V₄AuCuC₂ [No. 187], Zn atom occupying a Cu lattice site (Zn_Cu), on 1 of 4 sublattice sites / r²SCAN / substitution energy: -0.62 eV
wurtzite-stannite Cu₂HgSiS₄, Te atom occupying a Hg lattice site (Te_Hg), on 1 of 4 sublattice sites / HSE / calculated widest gap near the Fermi level: 0.737 eV / calculated gap between filled and empty levels: 0.737 eV / net spin moment of the cell: 2 μB / largest spin moment on one atom: 0.571 μB
Ba₄Zn₃Ge [No. 25], Al atom occupying a Ge lattice site (Al_Ge), on 1 of 4 sublattice sites / GGA-PBEsol / density of states within about 0.4 eV of the Fermi level: 0.839 states/eV per atom
In₂Ga₃P₄As [No. 8], neutral P vacancy (V_P) (next to 2 Ga and 2 In), 30-atom simulation cell / r²SCAN / mean outward shift of the defect site's first shell of neighbours: -0.182 Å / largest shift of a host atom: 0.527 Å